DFT results

Ge3Se4O2 (#1) by HSE06 hybrid DFT => mass density 4.446 g/cm³, avg. NN distance r_NN 2.035 Å, cell parameter a 5.963 Å, b 6.032 Å, c 6.769 Å, mean interatomic distance between oxygen and its 2 nearest neighbouring atoms 1.773 Å
Ag2NaInBr4 (P2/m) by DFT (PBEsol) (remark: without LO-TO splitting) => top zone-centre optical mode 130 1/cm
Sc2AuAg (#123) by HSEsol+SOC => calculated bandgap energy 0.0 eV
seifertite (SiO2) by RPA@r2SCAN => ΔE_f -2.9 eV/atom; vs lab value: SiO2 (alpha, P3121): formation enthalpy -910.94 kJ/mol (298 K)
TaRuNiZn (#216) by HISS => lowest optical phonon frequency at Γ (imaginary shown as negative) 178.0 1/cm
Si2CN4 (#41) by r2SCAN meta-GGA (remark: without LO-TO splitting) => top zone-centre optical mode 2336 1/cm
ZrTiAg (#107) by HSE06 hybrid DFT => D(E) averaged from about 0.2 eV below to about 0.2 eV above E_F 0.367 states/eV per atom, average electron speed at the Fermi level 5.024 10⁵ m/s
ordered AgGa0.5Al0.5Se2 (#82) by DFT (PBEsol) (remark: doubtful) => average ε_∞ 8.609, orientation-averaged phonon thermal conductivity at 300 K 1.107 W/(m·K), κ_lat ⊥ c at 300 K 1.195 W/(m·K), κ_ph ∥ c at 300 K 0.932 W/(m·K), average lattice thermal conductivity of the isotopically pure crystal at 300 K 1.111 W/(m·K), isotropically averaged refractive index n(λ → ∞) 2.934
FrScS2 (#194) by HSE06 hybrid DFT (remark: without LO-TO splitting) => top zone-centre optical mode 364 1/cm
BaTiAs2 (P63/mmc) by PET-OMat-S (machine-learned potential) => c44 46.82 GPa, polycrystalline Poisson's ratio ν (Hill average) 0.276, polycrystalline longitudinal sound velocity 4.318 km/s, transverse sound velocity v_t of the polycrystalline aggregate 2.402 km/s, Debye temperature from elastic wave velocities 272.0 K
PdPt3Al8 (#221) by DFT (PBEsol) (remark: doubtful) => D(E) averaged from about 0.4 eV below to about 0.4 eV above E_F 0.343 states/eV per atom
PbCaO2 (#62), pressurized to 8 GPa by r2SCAN meta-GGA (remark: without LO-TO splitting) => top zone-centre optical mode 554 1/cm